* Ga2Ge2O7 in C2/c, monoclinic: DFT (PBEsol) enthalpy of formation -1.8 eV per atom
* Hf2Ni2Au in P4/mbm, tetragonal: DFT (PBEsol) enthalpy of formation -0.6 eV per atom
* SrCu2Sn in R-3m, rhombohedral: DFT (PBEsol) enthalpy of formation -0.3 eV per atom
* BaPdS2 in Cmcm: AM05 enthalpy of formation -1.2 eV per atom
* FeAl3Si2 in Pbcn, orthorhombic: optB86b-vdW (remark: doubtful: it includes the strain energy of another functional's geometry) enthalpy of formation -0.3 eV per atom
* ZrTiVSe6 in Cm, monoclinic: vdW-DF2 enthalpy of formation -1.0 eV per atom
* Cd3Hg2S5 in Imm2, orthorhombic: hybrid DFT (HSE06) enthalpy of formation -0.5 eV per atom
* Ti2Rh3Cu in P-3m1, trigonal: DFT (PBEsol) enthalpy of formation -0.7 eV per atom
* BaIrO5 in P-1, triclinic: r²SCAN+D3(BJ) enthalpy of formation -1.3 eV per atom
* KTlCl2 in Fm-3m, cubic: DFT-LDA (remark: doubtful: it includes the strain energy of another functional's geometry) enthalpy of formation -1.5 eV per atom
* ScAgZnAl in F-43m, cubic: SevenNet-0 (machine-learned potential) enthalpy of formation -0.3 eV per atom
* PtNi5 in P4/mmm, tetragonal: hybrid DFT (HSE06) (remark: doubtful: it includes the strain energy of another functional's geometry) enthalpy of formation -0.1 eV per atom
* SnPt2STe2Se3 in Cm: optB88-vdW (remark: doubtful: it includes the strain energy of another functional's geometry) enthalpy of formation -0.3 eV per atom
* ScNbO4 in C2/c: GAM (remark: doubtful: it includes the strain energy of another functional's geometry) enthalpy of formation -2.6 eV per atom
* Zn3Tl2Se6 in R3, rhombohedral: WC enthalpy of formation -0.4 eV per atom
* RuPt7Al8 in Pm-3m: DFT (r2SCAN) enthalpy of formation -1.0 eV per atom
* BaSrMgH6 in P3m1, trigonal: DFT (PBEsol) enthalpy of formation -0.5 eV per atom
* AlTaNbW5 in Pm, monoclinic: hybrid DFT (HSE06) enthalpy of formation 0.0 eV per atom
* TiZnIn2 in P4/mmm, tetragonal: DFT (r2SCAN) enthalpy of formation -0.2 eV per atom
* V4Rh5 in I4/mmm, tetragonal: DFT (r2SCAN) enthalpy of formation -0.4 eV per atom
* Zr4Se3S in C2, monoclinic: DFT (PBEsol) enthalpy of formation -1.5 eV per atom
* SrPdZnGe2 in I-4m2, tetragonal: OFR2 (remark: doubtful: it includes the strain energy of another functional's geometry) enthalpy of formation -0.6 eV per atom
* Cd4Se2STe in Cm, monoclinic: PET-OMAD-S+D3(BJ) (machine-learned potential) enthalpy of formation -0.5 eV per atom
* LaYAgZn in F-43m: DFT-LDA (remark: doubtful: it includes the strain energy of another functional's geometry) enthalpy of formation -0.2 eV per atom
* Ba2Pb6Se5S3 in I4/mmm, tetragonal: hybrid DFT (HSE06) enthalpy of formation -1.0 eV per atom
* Nb3GaN in Cmcm, orthorhombic: PET-OMat-S (machine-learned potential) enthalpy of formation -0.7 eV per atom
* Y4AlFe3I4 in Cm: SevenNet-0 (machine-learned potential) (remark: doubtful: it includes the strain energy of another functional's geometry) enthalpy of formation -0.8 eV per atom
* AgBC4P3N in R3m, rhombohedral: DFT (PBEsol) enthalpy of formation 0.9 eV per atom
* GeSe2 in P41212: DFT (r2SCAN) enthalpy of formation -0.2 eV per atom [lab value: GeSe2 (phase not stated): formation enthalpy -93.2 kJ/mol, or -0.32198 eV/atom (298.15 K)]
* ScInLa2Se6 in Pm: DFT (PBEsol) enthalpy of formation -1.5 eV per atom
* IrAsTe in P2_1/c, monoclinic: r²SCAN+SOC (remark: doubtful: it includes the strain energy of another functional's geometry) enthalpy of formation -0.5 eV per atom
* Rh2Pt4In5Sn3 in Pm: PET-OMat-S (machine-learned potential) enthalpy of formation -0.4 eV per atom